PBEsol run on C [Fd-3m], -0.5% uniaxial strain along [110] finished: E(ε) − E(0) = 0.878 meV atom⁻¹, axial stress under uniaxial loading (tensile positive) = -5.908 GPa
BEEF-vdW run on RbLiZnF6 [P312], +1.5% uniaxial strain along [0001] finished: E(ε) − E(0) = -0.001 meV atom⁻¹, axial stress under uniaxial loading (tensile positive) = 0.306 GPa
LDA run on MoN2 [P-6m2, hexagonal], +2.25% biaxial strain parallel to (0001), zero out-of-plane strain finished: E(ε) − E(0) = 20.88 meV atom⁻¹, average in-plane normal stress (+ tensile, − compressive) = 15.84 GPa
N12 run on AlAgSiS4 [I-4, tetragonal], biaxial ε∥ = +1%, (001) plane finished: E(ε) − E(0) = 0.348 meV atom⁻¹, average in-plane normal stress (+ tensile, − compressive) = 0.397 GPa